First-principles data

When gaseous Cr(CO)5(SMe2)⁺ (doublet, cation of: pentacarbonyl(dimethyl sulfide)chromium) is calculated with ωB97X-D3(BJ), the maximum net Hirshfeld spin population (α − β) on one metal-bound CO is 0.05 and the Hirshfeld spin population on the dimethyl sulfide ligand is 0.04.